| Compound | Space group | System | Functional | Remark | Result |
|---|---|---|---|---|---|
| LaIn | - | thin film exposing the (110) face, thickness t ≈ 14 Å | PBEsol | - | average DOS within approximately ±0.2 eV of the Fermi level 0.847 states/eV per atom |
| Ti3AuAl2 | P4/mmm | (110) surface, 4.0 Å film | PBEsol | - | average DOS within approximately ±0.2 eV of the Fermi level 1.833 states/eV per atom |
| TiRuSi | Pnma | (100) surface plane, 9.0 Å slab | MS0 | - | average DOS within approximately ±0.2 eV of the Fermi level 0.677 states/eV per atom |
| NbCoGe | Pnma | (010) surface plane, 3.7 Å slab | HSE06 | - | average DOS within approximately ±0.2 eV of the Fermi level 0.623 states/eV per atom |
| Zr₄PdAg | P4/mmm | (101) surface plane, 12.6 Å slab | vdW-DF | - | average DOS within approximately ±0.2 eV of the Fermi level 0.855 states/eV per atom |
| AgGa2Al3 | C2/m | (010) surface, 13.0 Å film | LDA | - | average DOS within approximately ±0.2 eV of the Fermi level 0.356 states/eV per atom |
| Mg₃La₃Pt₂Pd | P6̄2m | - | r²SCAN+SOC | - | average DOS within approximately ±0.2 eV of the Fermi level 0.730 states/eV per atom |
| PtNiGe₂ | P2₁/m | (010) surface plane, 7.2 Å slab | PBEsol | - | average DOS within approximately ±0.2 eV of the Fermi level 0.504 states/eV per atom |
| Pd₅Au | C2/m | - | PBEsol | - | average DOS within approximately ±0.2 eV of the Fermi level 1.809 states/eV per atom |
| HfAlC₂ | P4/mmm | (110) surface plane, 13.5 Å slab | HISS | - | average DOS within approximately ±0.2 eV of the Fermi level 0.452 states/eV per atom |
| Ca₂Zn₃Ge | Pmc2₁ | (010) surface plane, 7.7 Å slab | r²SCAN+SOC | doubtful | average DOS within approximately ±0.2 eV of the Fermi level 0.569 states/eV per atom |
| Pd₄Te | P4̄2₁c | (001) surface plane, 14.4 Å slab | HSE06 | - | average DOS within approximately ±0.2 eV of the Fermi level 0.423 states/eV per atom |
| LaY₅Sb₆ | C2/m | (010) surface plane, 6.5 Å slab | r2SCAN | - | average DOS within approximately ±0.2 eV of the Fermi level 0.457 states/eV per atom |
| Fe₅Sn | P3̄m1 | (101̄0) surface plane, 3.5 Å slab | HSE06 | - | average DOS within approximately ±0.2 eV of the Fermi level 0.281 states/eV per atom; largest atomic spin magnetic moment 3.176 μB |
| Ba₄CaZn | P4/mmm | - | vdW-DF2 | - | average DOS within approximately ±0.2 eV of the Fermi level 1.558 states/eV per atom |
| Mo₂GeSi₃ | P4mm | (110) surface plane, 6.8 Å slab | PBEsol | - | average DOS within approximately ±0.2 eV of the Fermi level 0.727 states/eV per atom |
| HfNb₂Ge | - | thin film exposing the (001) face, ≈8-Å-thick layer with the outermost Nb substituted by Ta, indices in the ordered crystal's lattice basis | vdW-DF-C09 | - | average DOS within approximately ±0.2 eV of the Fermi level 0.892 states/eV per atom |
| BaCuSe₂ | - | thin film exposing the (001) face, ≈9-Å-thick layer with the outermost Se substituted by Te, indices in the ordered crystal's lattice basis | HISS | - | average DOS within approximately ±0.2 eV of the Fermi level 0.244 states/eV per atom |
| Ge₉C | Cm | (010) surface plane, 5.8 Å slab | HSE06 | - | average DOS within approximately ±0.2 eV of the Fermi level 0.239 states/eV per atom |
| VCo₃Ga₂ | P4/mmm | - | r2SCAN | - | average DOS within approximately ±0.2 eV of the Fermi level 0.643 states/eV per atom |
| YHfP₂ | R3̄m | (112̄0) surface plane, 5.7 Å slab | WC | - | average DOS within approximately ±0.2 eV of the Fermi level 0.406 states/eV per atom |
| Sr₂Ca₃Zn₂ | C2/m | - | HSE03 | - | average DOS within approximately ±0.2 eV of the Fermi level 0.943 states/eV per atom |
| BaGa₂Ge₂ | Cmcm | (110) surface plane, 12.2 Å slab | r²SCAN+D3(BJ)+SOC | - | average DOS within approximately ±0.2 eV of the Fermi level 0.237 states/eV per atom |
| Co₂AuCuSn₄ | P3̄m1 | (101̄0) surface plane, 3.5 Å slab | HISS | - | average DOS within approximately ±0.2 eV of the Fermi level 0.420 states/eV per atom; spin polarisation in the vicinity of the Fermi level 4.27 %; largest atomic spin magnetic moment 2.022 μB |